Within r2SCAN, Sr4HfO6 in R-3c is found to have a C11 of 149 GPa, a C12 of 66.4 GPa, a C13 of 52.6 GPa, a C33 of 241 GPa, a C44 of 53.7 GPa and a C14 of 7.3 GPa.

Within r2SCAN, Ba2Mg7F18 in P-1 is found to have a C24 of -6.1 GPa, a C25 of 1.7 GPa, a C26 of -6.3 GPa, a C34 of 2.6 GPa, a C35 of -5.7 GPa and a C36 of 2.2 GPa.